Simulation summary

a free-standing (101) film of 8 cation layers cut from polar orthorhombic (Pca21) ZrO2 (polar axis c, with 2 × (F⁻ added on the positive face and O replaced by F on the negative face) per 37 Å² cell) was studied in r²SCAN+rVV10 (remark: not checked against measurements; the bare film is only metastable), where its ionisation energy minus that of the adsorbate-free film (taken from the bulk valence band edge, mean of both sides) equals -0.01 eV.